Sr-doped antipolar orthorhombic Pbca HfO2 with 6.25% Sr on the cation sites and 3.12% charge-compensating O vacancies on the O sites, film constrained in plane to the (001) net of the polar phase, biaxially strained by 0%, own lowest-energy orientation, alloy modeled by one Hf30Sr2O62 SQS | r2SCAN+rVV10 | ECN(Sr): 7.1 | average first-shell bond length of Sr: 2.514 Å | ECN(Hf): 6.6 | average first-shell bond length of Hf: 2.127 Å | ECN(O): 3.3 | average first-shell bond length of O: 2.129 Å
polar orthorhombic (Pca21) Hf0.5Zr0.5O2 with Sr on 6.25% of the cation sites and W on 6.25% of the cation sites, stress-free, one quasi-random Hf14Zr14Sr2W2O64 cell | r2SCAN+rVV10 | ECN(Sr): 6.8 | average first-shell bond length of Sr: 2.389 Å | ECN(Hf): 6.6 | average first-shell bond length of Hf: 2.129 Å | ECN(Zr): 6.6 | average first-shell bond length of Zr: 2.143 Å
Sr-doped antipolar orthorhombic Pbca ZrO2 with 6.25% Sr on the cation sites and 3.12% charge-compensating O vacancies on the O sites, film constrained in plane to the (111) net of the polar phase, biaxially strained by 0%, own lowest-energy orientation, alloy modeled by one Zr30Sr2O62 SQS | r2SCAN+rVV10 | ECN(Sr): 7.3 | average first-shell bond length of Sr: 2.532 Å | ECN(Zr): 6.5 | average first-shell bond length of Zr: 2.141 Å | ECN(O): 3.3 | average first-shell bond length of O: 2.144 Å